Relaxed structures from a DFT study of Mo at the Σ9 (114)[1-10] symmetric tilt grain boundary in fcc Ir

They can include metastable forms and reference structures, such as a clean host or a free molecule. Learned potentials proposed many of the starting structures, and made any amorphous part.

A periodic cell (Ir199Mo), relaxed in r2SCAN with the first 36 atoms held:
200
Lattice="10.8752 0 0 5.4376 11.5349 0 0 0 23.2829" pbc="T T T"
Ir 4.758 9.458 0.509
Ir 7.477 9.458 0.509
Ir 10.196 9.458 0.509
Ir 12.914 9.458 0.509
Ir 3.399 4.571 0.567
Ir 6.117 4.571 0.567
Ir 8.836 4.571 0.567
Ir 11.555 4.571 0.567
Ir 0.68 0.226 0.78
Ir 3.399 0.226 0.78
Ir 6.117 0.226 0.78
Ir 8.836 0.226 0.78
Ir 6.117 7.232 1.702
Ir 8.836 7.232 1.702
Ir 11.555 7.232 1.702
Ir 14.274 7.232 1.702
Ir 2.039 2.496 1.785
Ir 4.758 2.496 1.785
Ir 7.477 2.496 1.785
Ir 10.196 2.496 1.785
Ir 4.758 4.405 21.476
Ir 7.477 4.405 21.476
Ir 10.196 4.405 21.476
Ir 12.914 4.405 21.476
Ir 6.117 8.802 21.663
Ir 8.836 8.802 21.663
Ir 11.555 8.802 21.663
Ir 14.274 8.802 21.663
Ir 2.039 1.825 22.407
Ir 4.758 1.825 22.407
Ir 7.477 1.825 22.407
Ir 10.196 1.825 22.407
Ir 4.758 6.691 22.827
Ir 7.477 6.691 22.827
Ir 10.196 6.691 22.827
Ir 12.914 6.691 22.827
Ir 6.119 9.69 2.724
Ir 8.837 9.689 2.724
Ir 11.556 9.689 2.724
Ir 14.275 9.689 2.724
Ir 4.759 5.181 2.877
Ir 7.477 5.181 2.877
Ir 10.196 5.181 2.879
Ir 12.916 5.181 2.879
Ir 0.679 0.712 3.386
Ir 3.399 0.713 3.387
Ir 6.117 0.712 3.387
Ir 8.835 0.713 3.386
Ir 4.758 7.76 3.961
Ir 7.478 7.76 3.961
Ir 10.196 7.759 3.96
Ir 12.915 7.759 3.96
Ir 3.4 3.264 4.183
Ir 6.119 3.264 4.182
Ir 8.837 3.264 4.183
Ir 11.556 3.263 4.182
Ir 7.478 10.375 4.891
Ir 10.197 10.374 4.892
Ir 12.915 10.374 4.891
Ir 15.634 10.375 4.891
Ir 3.4 5.827 5.196
Ir 6.118 5.827 5.197
Ir 8.836 5.827 5.196
Ir 11.556 5.828 5.197
Ir 2.041 1.359 5.626
Ir 4.76 1.359 5.627
Ir 7.478 1.359 5.628
Ir 10.197 1.359 5.626
Ir 6.119 8.436 6.205
Ir 8.836 8.436 6.206
Ir 11.556 8.436 6.206
Ir 14.277 8.436 6.206
Ir 2.04 3.882 6.462
Ir 4.759 3.882 6.463
Ir 7.475 3.882 6.463
Ir 10.195 3.882 6.462
Ir 6.119 10.96 7.146
Ir 8.839 10.961 7.148
Ir 11.557 10.959 7.149
Ir 14.274 10.961 7.148
Ir 4.761 6.508 7.476
Ir 7.476 6.508 7.477
Ir 10.197 6.507 7.474
Ir 12.915 6.507 7.474
Ir 3.399 1.94 7.912
Ir 6.118 1.935 7.922
Ir 8.837 1.94 7.912
Ir 11.556 1.937 7.912
Ir 4.761 9.036 8.515
Ir 7.476 9.036 8.515
Ir 10.194 9.03 8.512
Ir 12.919 9.03 8.511
Ir 3.399 4.573 8.635
Ir 6.118 4.566 8.639
Ir 8.836 4.573 8.634
Ir 11.555 4.568 8.639
Ir 2.046 0.074 9.467
Ir 4.763 0.072 9.469
Ir 7.479 0.072 9.469
Ir 10.195 0.074 9.467
Ir 3.403 7.095 9.8
Ir 6.118 7.108 9.809
Ir 8.834 7.095 9.8
Ir 11.556 7.083 9.789
Ir 2.037 2.73 10.022
Ir 4.755 2.73 10.028
Ir 7.481 2.73 10.028
Ir 10.199 2.73 10.022
Ir 11.558 9.633 10.784
Ir 6.12 9.674 10.783
Ir 8.834 9.651 10.782
Ir 14.282 9.651 10.782
Ir 3.408 4.838 11.19
Ir 8.829 4.837 11.19
Ir 6.118 4.86 11.193
Ir 11.556 4.866 11.198
Ir 6.117 2.055 12.152
Ir 11.555 2.095 12.157
Ir 3.391 2.154 12.172
Ir 8.844 2.153 12.171
Ir 4.755 7.01 12.179
Ir 7.48 7.009 12.179
Ir 10.204 7.076 12.156
Ir 12.906 7.08 12.155
Ir 7.486 11.324 12.393
Ir 10.209 11.273 12.383
Ir 12.906 11.273 12.383
Ir 15.63 11.324 12.394
Ir 2.034 4.31 13.35
Ir 4.759 4.307 13.347
Ir 7.478 4.307 13.347
Ir 10.202 4.31 13.35
Ir 6.118 9.051 13.459
Ir 8.841 9.06 13.472
Mo 11.556 9.086 13.457
Ir 14.271 9.061 13.472
Ir 2.041 1.83 14.362
Ir 4.758 1.833 14.363
Ir 7.475 1.833 14.363
Ir 10.194 1.83 14.362
Ir 3.395 6.364 14.496
Ir 6.118 6.37 14.5
Ir 8.841 6.364 14.496
Ir 11.556 6.385 14.47
Ir 7.482 10.834 15.029
Ir 10.206 10.837 15.042
Ir 12.906 10.837 15.042
Ir 15.63 10.834 15.029
Ir 11.555 3.749 15.609
Ir 3.397 3.771 15.6
Ir 6.117 3.766 15.6
Ir 8.838 3.771 15.6
Ir 4.753 8.275 15.824
Ir 7.482 8.275 15.824
Ir 10.204 8.279 15.798
Ir 12.907 8.279 15.798
Ir 0.68 1.166 16.545
Ir 3.389 1.182 16.55
Ir 6.117 1.162 16.54
Ir 8.846 1.181 16.549
Ir 4.757 5.702 16.828
Ir 7.479 5.702 16.828
Ir 10.2 5.707 16.821
Ir 12.911 5.707 16.822
Ir 6.118 10.175 17.262
Ir 8.838 10.172 17.262
Ir 11.556 10.17 17.267
Ir 14.274 10.172 17.262
Ir 2.041 3.102 17.86
Ir 4.759 3.101 17.857
Ir 7.477 3.102 17.857
Ir 10.195 3.102 17.859
Ir 6.117 7.64 18.1
Ir 8.826 7.639 18.112
Ir 11.555 7.642 18.092
Ir 14.284 7.639 18.113
Ir 2.039 0.567 18.786
Ir 4.757 0.567 18.782
Ir 7.478 0.566 18.782
Ir 10.196 0.567 18.786
Ir 3.397 5.025 19.124
Ir 6.118 5.024 19.122
Ir 8.838 5.025 19.124
Ir 11.555 5.024 19.117
Ir 4.759 9.581 19.543
Ir 7.475 9.581 19.544
Ir 10.195 9.579 19.541
Ir 12.915 9.579 19.541
Ir 3.399 2.494 20.164
Ir 6.117 2.495 20.161
Ir 8.835 2.494 20.164
Ir 11.554 2.495 20.163
Ir 4.755 6.958 20.281
Ir 7.478 6.958 20.281
Ir 10.197 6.957 20.278
Ir 12.912 6.957 20.278
Ir 6.117 11.437 21.089
Ir 8.836 11.436 21.082
Ir 11.555 11.438 21.082
Ir 14.274 11.436 21.082

A periodic cell (Ir199Mo), relaxed in r2SCAN with the first 36 atoms held:
200
Lattice="10.8752 0 0 5.4376 11.5349 0 0 0 23.2829" pbc="T T T"
Ir 4.758 9.458 0.509
Ir 7.477 9.458 0.509
Ir 10.196 9.458 0.509
Ir 12.914 9.458 0.509
Ir 3.399 4.571 0.567
Ir 6.117 4.571 0.567
Ir 8.836 4.571 0.567
Ir 11.555 4.571 0.567
Ir 0.68 0.226 0.78
Ir 3.399 0.226 0.78
Ir 6.117 0.226 0.78
Ir 8.836 0.226 0.78
Ir 6.117 7.232 1.702
Ir 8.836 7.232 1.702
Ir 11.555 7.232 1.702
Ir 14.274 7.232 1.702
Ir 2.039 2.496 1.785
Ir 4.758 2.496 1.785
Ir 7.477 2.496 1.785
Ir 10.196 2.496 1.785
Ir 4.758 4.405 21.476
Ir 7.477 4.405 21.476
Ir 10.196 4.405 21.476
Ir 12.914 4.405 21.476
Ir 6.117 8.802 21.663
Ir 8.836 8.802 21.663
Ir 11.555 8.802 21.663
Ir 14.274 8.802 21.663
Ir 2.039 1.825 22.407
Ir 4.758 1.825 22.407
Ir 7.477 1.825 22.407
Ir 10.196 1.825 22.407
Ir 4.758 6.691 22.827
Ir 7.477 6.691 22.827
Ir 10.196 6.691 22.827
Ir 12.914 6.691 22.827
Ir 6.119 9.694 2.722
Ir 8.837 9.694 2.722
Ir 11.556 9.694 2.722
Ir 14.275 9.694 2.722
Ir 4.758 5.187 2.881
Ir 7.479 5.187 2.881
Ir 10.196 5.186 2.88
Ir 12.916 5.186 2.881
Ir 0.679 0.716 3.385
Ir 3.398 0.716 3.385
Ir 6.117 0.717 3.385
Ir 8.835 0.716 3.385
Ir 4.759 7.766 3.96
Ir 7.478 7.766 3.959
Ir 10.196 7.766 3.959
Ir 12.915 7.766 3.959
Ir 3.4 3.268 4.178
Ir 6.119 3.271 4.179
Ir 8.837 3.268 4.178
Ir 11.556 3.269 4.18
Ir 7.478 10.379 4.89
Ir 10.197 10.379 4.89
Ir 12.915 10.379 4.89
Ir 15.634 10.379 4.89
Ir 3.399 5.838 5.202
Ir 6.118 5.841 5.209
Ir 8.837 5.838 5.202
Ir 11.556 5.837 5.2
Ir 2.041 1.365 5.624
Ir 4.76 1.366 5.623
Ir 7.479 1.366 5.623
Ir 10.198 1.365 5.624
Ir 6.119 8.442 6.208
Ir 8.838 8.442 6.208
Ir 11.556 8.441 6.208
Ir 14.274 8.443 6.208
Ir 2.039 3.889 6.458
Ir 4.758 3.889 6.457
Ir 7.477 3.889 6.457
Ir 10.195 3.889 6.458
Ir 6.119 10.97 7.14
Ir 8.839 10.968 7.139
Ir 11.557 10.966 7.142
Ir 14.275 10.968 7.139
Ir 4.758 6.519 7.483
Ir 7.479 6.519 7.483
Ir 10.198 6.516 7.483
Ir 12.914 6.516 7.483
Ir 3.4 1.95 7.907
Ir 6.118 1.951 7.907
Ir 8.836 1.951 7.907
Ir 11.556 1.954 7.91
Ir 4.76 9.045 8.518
Ir 7.477 9.045 8.518
Ir 10.197 9.037 8.522
Ir 12.916 9.037 8.522
Ir 3.399 4.575 8.631
Ir 6.118 4.576 8.632
Ir 8.837 4.575 8.632
Ir 11.555 4.577 8.633
Ir 2.042 0.089 9.443
Ir 4.763 0.085 9.443
Ir 7.479 0.084 9.443
Ir 10.199 0.089 9.444
Ir 3.408 7.11 9.797
Ir 6.119 7.122 9.823
Ir 8.83 7.11 9.798
Ir 11.557 7.125 9.834
Ir 2.044 2.733 10.028
Ir 4.759 2.733 10.025
Ir 7.477 2.733 10.025
Ir 10.193 2.733 10.028
Ir 6.12 9.689 10.771
Ir 8.838 9.683 10.77
Ir 11.558 9.684 10.781
Ir 14.278 9.683 10.771
Ir 3.402 4.85 11.178
Ir 8.834 4.85 11.178
Ir 11.556 4.844 11.178
Ir 6.118 4.851 11.18
Ir 3.408 2.018 12.137
Ir 8.828 2.018 12.137
Ir 11.555 2.065 12.148
Ir 6.118 2.051 12.15
Ir 4.756 6.976 12.199
Ir 7.48 6.974 12.201
Ir 10.205 6.954 12.233
Ir 12.908 6.955 12.232
Ir 7.477 11.29 12.422
Ir 10.193 11.284 12.418
Ir 12.922 11.284 12.418
Ir 15.639 11.289 12.423
Ir 2.037 4.324 13.342
Ir 4.758 4.307 13.335
Ir 7.479 4.307 13.335
Ir 10.199 4.323 13.342
Ir 8.841 9.039 13.436
Ir 14.272 9.038 13.438
Ir 6.119 9.026 13.451
Ir 11.557 9.037 13.472
Ir 2.041 1.851 14.36
Ir 4.754 1.854 14.361
Ir 7.481 1.853 14.361
Ir 10.194 1.851 14.36
Ir 6.118 6.349 14.518
Mo 11.556 6.341 14.519
Ir 3.395 6.353 14.522
Ir 8.842 6.353 14.521
Ir 7.477 10.821 15.031
Ir 10.194 10.825 15.033
Ir 12.918 10.825 15.033
Ir 15.635 10.82 15.032
Ir 3.398 3.776 15.597
Ir 6.117 3.782 15.595
Ir 8.837 3.776 15.597
Ir 11.555 3.793 15.586
Ir 4.752 8.265 15.824
Ir 7.484 8.265 15.825
Ir 10.207 8.258 15.809
Ir 12.903 8.258 15.809
Ir 0.68 1.141 16.528
Ir 3.398 1.167 16.528
Ir 6.118 1.157 16.526
Ir 8.837 1.168 16.528
Ir 4.757 5.701 16.848
Ir 7.478 5.701 16.849
Ir 10.202 5.71 16.823
Ir 12.909 5.71 16.823
Ir 6.118 10.164 17.266
Ir 8.826 10.192 17.284
Ir 11.556 10.168 17.261
Ir 14.285 10.192 17.283
Ir 2.036 3.105 17.843
Ir 4.756 3.101 17.848
Ir 7.479 3.101 17.848
Ir 10.199 3.105 17.842
Ir 6.117 7.647 18.098
Ir 8.838 7.648 18.101
Ir 11.555 7.645 18.1
Ir 14.271 7.647 18.101
Ir 2.041 0.568 18.777
Ir 4.759 0.567 18.779
Ir 7.476 0.567 18.779
Ir 10.194 0.567 18.777
Ir 6.118 5.014 19.132
Ir 11.555 5.022 19.12
Ir 3.407 5.006 19.155
Ir 8.828 5.006 19.155
Ir 4.759 9.582 19.549
Ir 7.476 9.582 19.549
Ir 10.196 9.581 19.543
Ir 12.914 9.581 19.543
Ir 3.396 2.489 20.159
Ir 6.116 2.49 20.159
Ir 8.837 2.489 20.159
Ir 11.554 2.49 20.15
Ir 4.758 6.959 20.277
Ir 7.476 6.959 20.277
Ir 10.196 6.955 20.276
Ir 12.913 6.955 20.275
Ir 6.117 11.44 21.085
Ir 8.836 11.438 21.087
Ir 11.555 11.44 21.082
Ir 14.274 11.438 21.087

A periodic cell (Ir199Mo), relaxed in r2SCAN with the first 36 atoms held:
200
Lattice="10.8752 0 0 5.4376 11.5349 0 0 0 23.2829" pbc="T T T"
Ir 4.758 9.458 0.509
Ir 7.477 9.458 0.509
Ir 10.196 9.458 0.509
Ir 12.914 9.458 0.509
Ir 3.399 4.571 0.567
Ir 6.117 4.571 0.567
Ir 8.836 4.571 0.567
Ir 11.555 4.571 0.567
Ir 0.68 0.226 0.78
Ir 3.399 0.226 0.78
Ir 6.117 0.226 0.78
Ir 8.836 0.226 0.78
Ir 6.117 7.232 1.702
Ir 8.836 7.232 1.702
Ir 11.555 7.232 1.702
Ir 14.274 7.232 1.702
Ir 2.039 2.496 1.785
Ir 4.758 2.496 1.785
Ir 7.477 2.496 1.785
Ir 10.196 2.496 1.785
Ir 4.758 4.405 21.476
Ir 7.477 4.405 21.476
Ir 10.196 4.405 21.476
Ir 12.914 4.405 21.476
Ir 6.117 8.802 21.663
Ir 8.836 8.802 21.663
Ir 11.555 8.802 21.663
Ir 14.274 8.802 21.663
Ir 2.039 1.825 22.407
Ir 4.758 1.825 22.407
Ir 7.477 1.825 22.407
Ir 10.196 1.825 22.407
Ir 4.758 6.691 22.827
Ir 7.477 6.691 22.827
Ir 10.196 6.691 22.827
Ir 12.914 6.691 22.827
Ir 6.118 9.695 2.724
Ir 8.838 9.694 2.723
Ir 11.556 9.699 2.722
Ir 14.274 9.694 2.724
Ir 4.758 5.185 2.881
Ir 7.478 5.186 2.881
Ir 10.196 5.187 2.885
Ir 12.916 5.187 2.885
Ir 0.679 0.716 3.39
Ir 3.404 0.715 3.371
Ir 6.117 0.72 3.389
Ir 8.83 0.715 3.371
Ir 4.757 7.77 3.958
Ir 7.479 7.77 3.957
Ir 10.197 7.771 3.959
Ir 12.914 7.771 3.96
Ir 3.399 3.268 4.183
Ir 6.119 3.275 4.189
Ir 8.839 3.268 4.183
Ir 11.556 3.27 4.184
Ir 7.477 10.382 4.891
Ir 10.194 10.386 4.892
Ir 12.918 10.386 4.892
Ir 15.635 10.382 4.891
Ir 6.118 5.844 5.206
Ir 11.556 5.841 5.206
Ir 3.407 5.855 5.196
Ir 8.83 5.855 5.196
Ir 2.027 1.368 5.634
Ir 4.757 1.369 5.631
Ir 7.482 1.369 5.631
Ir 10.213 1.368 5.634
Ir 6.119 8.423 6.201
Ir 8.835 8.45 6.21
Ir 11.556 8.445 6.211
Ir 14.278 8.45 6.21
Ir 2.035 3.886 6.463
Ir 4.754 3.894 6.461
Ir 7.482 3.894 6.461
Ir 10.2 3.885 6.463
Ir 8.837 10.98 7.143
Ir 11.557 10.979 7.145
Ir 14.276 10.98 7.143
Ir 6.12 10.996 7.151
Ir 4.756 6.521 7.49
Ir 7.481 6.521 7.49
Ir 10.2 6.524 7.488
Ir 12.913 6.524 7.487
Ir 3.381 1.967 7.911
Ir 6.118 1.958 7.915
Ir 8.855 1.967 7.911
Mo 11.556 1.966 7.935
Ir 4.759 9.049 8.52
Ir 7.478 9.049 8.519
Ir 10.194 9.052 8.52
Ir 12.918 9.052 8.52
Ir 3.394 4.583 8.636
Ir 6.118 4.574 8.633
Ir 8.842 4.583 8.636
Ir 11.556 4.567 8.625
Ir 2.024 0.102 9.438
Ir 10.217 0.102 9.438
Ir 4.752 0.093 9.454
Ir 7.489 0.093 9.454
Ir 3.397 7.12 9.82
Ir 6.119 7.129 9.826
Ir 8.84 7.12 9.82
Ir 11.556 7.154 9.844
Ir 4.754 2.739 10.027
Ir 7.483 2.739 10.027
Ir 2.027 2.753 10.036
Ir 10.208 2.753 10.036
Ir 6.12 9.694 10.764
Ir 8.851 9.662 10.786
Ir 11.558 9.704 10.767
Ir 14.265 9.661 10.786
Ir 3.405 4.865 11.183
Ir 6.119 4.856 11.184
Ir 8.832 4.865 11.183
Ir 11.556 4.867 11.179
Ir 11.555 2.049 12.149
Ir 6.118 2.064 12.148
Ir 8.832 2.049 12.152
Ir 3.404 2.05 12.152
Ir 4.759 6.988 12.203
Ir 7.478 6.989 12.203
Ir 10.196 6.979 12.206
Ir 12.915 6.979 12.206
Ir 7.482 11.293 12.409
Ir 10.197 11.293 12.413
Ir 12.918 11.293 12.413
Ir 15.633 11.292 12.41
Ir 2.041 4.303 13.336
Ir 4.76 4.301 13.339
Ir 7.478 4.3 13.339
Ir 10.196 4.303 13.336
Ir 6.119 9.048 13.435
Ir 11.556 9.044 13.438
Ir 8.838 9.04 13.454
Ir 14.275 9.04 13.454
Ir 2.039 1.844 14.362
Ir 4.758 1.84 14.363
Ir 7.476 1.84 14.363
Ir 10.196 1.844 14.363
Ir 3.401 6.348 14.52
Ir 6.119 6.347 14.517
Ir 8.836 6.348 14.519
Ir 11.556 6.347 14.518
Ir 7.477 10.824 15.029
Ir 10.197 10.823 15.03
Ir 12.915 10.823 15.03
Ir 15.635 10.823 15.029
Ir 3.399 3.769 15.598
Ir 6.117 3.768 15.599
Ir 8.836 3.769 15.598
Ir 11.555 3.768 15.597
Ir 4.759 8.264 15.822
Ir 7.477 8.264 15.822
Ir 10.197 8.265 15.822
Ir 12.914 8.265 15.823
Ir 0.68 1.156 16.53
Ir 3.399 1.157 16.531
Ir 6.118 1.158 16.531
Ir 8.836 1.157 16.531
Ir 4.76 5.694 16.843
Ir 7.477 5.695 16.843
Ir 10.196 5.694 16.842
Ir 12.915 5.694 16.842
Ir 6.118 10.167 17.265
Ir 8.837 10.168 17.265
Ir 11.556 10.168 17.265
Ir 14.275 10.168 17.265
Ir 2.039 3.095 17.851
Ir 4.758 3.095 17.851
Ir 7.478 3.095 17.851
Ir 10.196 3.095 17.851
Ir 6.117 7.64 18.102
Ir 8.836 7.64 18.101
Ir 11.555 7.639 18.102
Ir 14.274 7.64 18.101
Ir 2.039 0.564 18.78
Ir 4.758 0.564 18.78
Ir 7.477 0.564 18.78
Ir 10.196 0.564 18.78
Ir 3.399 5.015 19.13
Ir 6.118 5.016 19.129
Ir 8.836 5.015 19.13
Ir 11.555 5.016 19.128
Ir 4.758 9.579 19.544
Ir 7.477 9.579 19.544
Ir 10.196 9.579 19.544
Ir 12.915 9.579 19.544
Ir 3.398 2.49 20.16
Ir 6.117 2.49 20.16
Ir 8.836 2.49 20.16
Ir 11.554 2.49 20.159
Ir 4.757 6.954 20.279
Ir 7.476 6.954 20.279
Ir 10.195 6.955 20.279
Ir 12.914 6.955 20.279
Ir 6.117 11.437 21.084
Ir 8.836 11.437 21.083
Ir 11.555 11.437 21.082
Ir 14.274 11.437 21.084

A slab (Ir199Mo), relaxed in r2SCAN with the first 36 atoms held:
200
Lattice="10.8752 0 0 5.4376 11.5349 0 0 0 35.73" pbc="T T F"
Ir 2.04 4.224 15.573
Ir 4.759 4.224 15.573
Ir 7.477 4.224 15.573
Ir 10.196 4.224 15.573
Ir 6.118 8.422 16.151
Ir 8.837 8.422 16.151
Ir 11.555 8.422 16.151
Ir 14.274 8.422 16.151
Ir 2.04 1.862 16.715
Ir 4.759 1.862 16.715
Ir 7.477 1.862 16.715
Ir 10.196 1.862 16.715
Ir 4.759 6.303 17.214
Ir 7.477 6.303 17.214
Ir 10.196 6.303 17.214
Ir 12.915 6.303 17.214
Ir 4.759 9.906 17.844
Ir 7.477 9.906 17.844
Ir 10.196 9.906 17.844
Ir 12.915 9.906 17.844
Ir 3.399 4.138 17.882
Ir 6.118 4.138 17.882
Ir 8.837 4.138 17.882
Ir 11.555 4.138 17.882
Ir 0.68 0.536 18.513
Ir 3.399 0.536 18.513
Ir 6.118 0.536 18.513
Ir 8.837 0.536 18.513
Ir 6.118 7.629 19.012
Ir 8.837 7.629 19.012
Ir 11.555 7.629 19.012
Ir 14.274 7.629 19.012
Ir 2.04 2.655 19.575
Ir 4.759 2.655 19.575
Ir 7.477 2.655 19.575
Ir 10.196 2.655 19.575
Ir 3.401 1.842 6.499
Ir 6.12 1.842 6.499
Ir 8.839 1.842 6.499
Ir 11.557 1.842 6.499
Ir 7.48 11.046 7.015
Ir 10.199 11.046 7.015
Ir 12.918 11.046 7.015
Ir 15.636 11.047 7.015
Ir 2.042 4.011 7.607
Ir 4.76 4.011 7.607
Ir 7.479 4.011 7.607
Ir 10.198 4.011 7.607
Ir 6.12 8.862 7.997
Ir 8.838 8.862 7.997
Ir 11.557 8.862 7.997
Ir 14.276 8.862 7.997
Ir 2.041 1.547 8.662
Ir 4.759 1.547 8.662
Ir 7.478 1.547 8.662
Ir 10.197 1.547 8.662
Ir 3.402 6.059 8.78
Ir 6.12 6.059 8.78
Ir 8.839 6.059 8.78
Ir 11.558 6.059 8.78
Ir 7.479 10.555 9.517
Ir 10.198 10.555 9.517
Ir 12.917 10.555 9.517
Ir 15.635 10.556 9.517
Ir 3.4 3.507 9.858
Ir 6.119 3.507 9.858
Ir 8.838 3.507 9.858
Ir 11.557 3.507 9.858
Ir 4.759 7.958 10.163
Ir 7.478 7.958 10.163
Ir 10.196 7.958 10.162
Ir 12.915 7.958 10.163
Ir 0.682 0.902 10.874
Ir 3.4 0.902 10.874
Ir 6.119 0.902 10.874
Ir 8.838 0.902 10.874
Ir 4.759 5.462 11.094
Ir 7.478 5.462 11.094
Ir 10.196 5.462 11.094
Ir 12.915 5.461 11.094
Ir 6.119 9.915 11.723
Ir 8.838 9.915 11.723
Ir 11.556 9.915 11.723
Ir 14.275 9.915 11.723
Ir 2.041 2.855 12.108
Ir 4.76 2.855 12.108
Ir 7.478 2.855 12.108
Ir 10.197 2.855 12.108
Ir 6.119 7.39 12.469
Ir 8.838 7.39 12.468
Ir 11.556 7.39 12.468
Ir 14.275 7.39 12.468
Ir 2.041 0.29 13.167
Ir 4.76 0.29 13.167
Ir 7.478 0.29 13.167
Ir 10.197 0.29 13.167
Ir 3.399 4.8 13.339
Ir 6.118 4.8 13.34
Ir 8.837 4.8 13.339
Ir 11.556 4.8 13.34
Ir 4.759 9.323 14.005
Ir 7.478 9.323 14.005
Ir 10.197 9.323 14.005
Ir 12.916 9.323 14.005
Ir 3.4 2.228 14.401
Ir 6.118 2.228 14.401
Ir 8.837 2.228 14.401
Ir 11.556 2.228 14.401
Ir 4.759 6.699 14.641
Ir 7.478 6.699 14.641
Ir 10.196 6.699 14.641
Ir 12.915 6.699 14.641
Ir 6.117 11.208 15.566
Ir 8.836 11.206 15.564
Ir 11.555 11.209 15.567
Ir 14.274 11.206 15.564
Ir 4.757 5.439 20.174
Ir 7.478 5.439 20.175
Ir 10.195 5.439 20.153
Ir 12.915 5.439 20.154
Ir 6.117 9.987 20.15
Ir 8.836 9.986 20.153
Ir 11.555 9.987 20.155
Ir 14.274 9.986 20.152
Ir 0.68 0.928 21.083
Ir 3.4 0.928 21.083
Ir 6.118 0.929 21.084
Ir 8.836 0.928 21.083
Ir 4.759 7.998 21.331
Ir 7.477 7.997 21.331
Ir 10.197 7.991 21.329
Ir 12.914 7.991 21.328
Ir 11.556 3.545 21.734
Ir 3.398 3.55 21.722
Ir 6.118 3.553 21.725
Ir 8.838 3.55 21.722
Ir 7.477 10.56 22.382
Ir 10.196 10.564 22.388
Ir 12.915 10.564 22.388
Ir 15.633 10.56 22.382
Ir 3.405 6.05 22.538
Ir 8.832 6.05 22.538
Ir 6.119 6.055 22.567
Ir 11.556 6.051 22.567
Ir 2.041 1.619 23.254
Ir 4.762 1.62 23.257
Ir 7.475 1.62 23.257
Ir 10.195 1.619 23.254
Ir 6.118 8.623 23.629
Ir 8.842 8.622 23.624
Ir 11.556 8.62 23.621
Ir 14.271 8.622 23.624
Ir 2.039 4.146 24.008
Ir 4.756 4.147 24.006
Ir 7.48 4.147 24.006
Ir 10.197 4.146 24.009
Ir 6.118 11.22 24.63
Ir 8.821 11.243 24.616
Ir 11.556 11.22 24.634
Ir 14.289 11.243 24.616
Ir 4.756 6.671 24.858
Ir 7.482 6.671 24.858
Ir 10.204 6.67 24.862
Ir 12.908 6.67 24.862
Ir 3.397 2.188 25.564
Ir 6.118 2.181 25.569
Ir 8.839 2.189 25.564
Ir 11.555 2.156 25.562
Ir 4.75 9.266 25.868
Ir 7.487 9.266 25.868
Ir 10.21 9.256 25.889
Ir 12.901 9.255 25.888
Ir 3.396 4.792 26.209
Ir 6.119 4.787 26.208
Ir 8.842 4.792 26.209
Ir 11.557 4.789 26.22
Ir 2.046 0.277 26.943
Ir 4.761 0.281 26.928
Ir 7.478 0.281 26.929
Ir 10.192 0.276 26.943
Ir 6.118 7.309 27.068
Ir 8.86 7.311 27.079
Mo 11.556 7.306 27.118
Ir 14.251 7.311 27.079
Ir 2.037 3.086 27.72
Ir 4.757 3.101 27.729
Ir 7.481 3.101 27.729
Ir 10.201 3.086 27.72
Ir 6.119 9.766 28.114
Ir 8.845 9.773 28.123
Ir 14.268 9.773 28.123
Ir 11.557 9.744 28.151
Ir 3.392 5.271 28.715
Ir 6.12 5.265 28.717
Ir 8.846 5.271 28.715
Ir 11.557 5.288 28.726
Ir 4.77 7.593 29.225
Ir 7.468 7.594 29.225
Ir 10.191 7.626 29.253
Ir 12.921 7.626 29.253
